1. V2Mo3 (R-3m): r2SCAN meta-GGA lattice constant a 4.338 Å, length of lattice vector c 13.45 Å, density 8.861 g/cm^3, mean nearest-neighbour (NN) spacing 2.652 Å